DFT results

| Formula | Symmetry | Case | Theory | ⟨dNN⟩ [Å] | Average distance from the Ga site to its first coordination shell [Å] |
|---|---|---|---|---|---|
| B4Ga3N4P3 | R3m | on the lattice of Al3B4N4P3 | r²SCAN+rVV10 | 1.797 | 1.890 |